DFT results

PrAu2Al2 [P4/nmm, No. 129], +0.75% (110) biaxial strain / GGA-PBEsol (remark: doubtful: the run may have ended in a false, metastable or unconverged electronic or spin state) / net magnetic moment μ: 0.47 Bohr magnetons per atom